First-principles data

## TaNiSi (C2/m)
r²SCAN+rVV10 results
V/N: 13.2 Å³/atom

## orthorhombic Al4Pd2Zn (Cmmm)
PBEsol results
remark: without LO-TO splitting
maximum zone-center phonon frequency (no LO-TO splitting): 333 cm^-1